Computed values

We ran r2SCAN meta-GGA on a substitutional Ga impurity at the Si site in Al3Co3Si [R-3m] (1 in 4) and found that its electronic density of states near the Fermi level (within about 0.4 eV) is 0.381 states/eV per atom, its spin polarization ratio near the Fermi energy is 21.93 % and its maximum local spin moment is 0.512 μB. When a neutral In-site vacancy in In2Y6CO [Fm-3m] (30-atom cell) is calculated with r²SCAN+rVV10, the electronic density of states near the Fermi level (within about 0.4 eV) is 0.618 states/eV per atom. We ran vdW-DF2 on a neutral Nb vacancy (site 7 of 7) in Nb13W3 [Amm2] (32-atom cell) and found that its electronic density of states near the Fermi level (within about 0.4 eV) is 1.138 states/eV per atom. When L12 Ir3Nb is calculated with HSEsol, the electronic density of states near the Fermi level (within about 0.4 eV) is 0.247 states/eV per atom.